DFT results

crystal & space group & case & method & remark & result & experimental value \\
\hline
CaGa & Cmcm & (100) surface, 7.9 Å film & PW91 & doubtful: it includes the strain energy of another functional's geometry & surface energy γ 0.71 J/m² & - \\
(110)-oriented Cu2Co surface & C2/m & 9.4 Å film & r2SCAN meta-GGA & - & workfunction 4.19 eV & - \\
CoAl6 & I4/mmm & Au substituting for Co, 1 in 5 & MACE-MPA-0 (machine-learned potential) & - & substitutional energy 0.91 eV & - \\
ScNbSi2 & Pmn21 & (100) surface, 9.2 Å film & DFT (PBE) & - & surface energy γ 1.81 J/m² & - \\
monoclinic copper germanium sulfide & Cc & - & DFT (PBEsol) & - & volume 18.1 Å^3/atom & - \\
Ir3WO8 & Immm & - & DFT (PBE) & - & a 6.313 Å; b-axis lattice constant 6.473 Å; cell length c 6.552 Å & - \\
(11-20)-oriented MnFeSSe surface & R3m & 3.5 Å film & DFT (PBEsol) & - & magnetic moment 1.25 Bohr magnetons per atom & - \\
ordered W0.5Mo0.5 & P4/mmm & - & PET-OMAD-S (machine-learned potential) & - & volume 15.5 Å^3/atom & - \\
ordered Ga0.6Al0.4As & R3m & Sb-on-As substitution (Sb_As) (site 1 of 5), 1 in 20 & DFT (PBEsol) & - & a 4.025 Å; cell length c 49.21 Å; mean dopant-site bond length (CN = 4) 2.582 Å; atomic volume change ΔΩ/Ω_0 1.231 % & - \\
Al2Ni3Be & - & (010)-oriented film, about 12 Å thick ({110} on the underlying cubic axes), with In for the outermost Al & DFT (PBE) & - & average nearest-neighbor distance 2.366 Å; vertical distance between the top and bottom atoms 11.09 Å; nearest-neighbour distance from a substitution site to the rest of the slab 2.598 Å & - \\
ordered Hf0.5Ti0.5O2 & P2_1 & neutral missing O atom (V_O) (site 4 of 4), 24-atom cell, from the pure elements & DFT-LDA & doubtful: it includes the strain energy of another functional's geometry & E_form 6.16 eV & - \\
TaMoN2 & P63/mmc & neutral Ta vacancy, 32-atom cell, from the pure elements & DFT (PBE) & - & E_form 3.22 eV & - \\
Pt4SiGe3 & Pm & - & DFT (PBEsol) & - & density of states within about 0.4 eV of the Fermi energy 0.263 states/eV per atom; alloy formation enthalpy from the Pnma parent compounds PtSi and PtGe 3.406 meV/atom & - \\
(110)-oriented β-zirconium monosilicide surface & Cmcm & 14.0 Å film & DFT (PBEsol) & - & workfunction 2.79 eV & - \\
Al3Zr10Sb3 & P-62m & Ga-on-Al substitution (Ga_Al), 1 in 6 & DFT (PBE) & - & a 8.370 Å; cell length c 5.728 Å; mean dopant-site bond length (CN = 11) 3.042 Å; atomic volume change ΔΩ/Ω_0 -0.198 % & - \\
γ-gallium selenide & - & nanosheet, 3 layers & PBEsol+D3(BJ) & doubtful & electron affinity (EA) 3.88 eV & GaSe (phase not stated): electron affinity 3.35 eV \\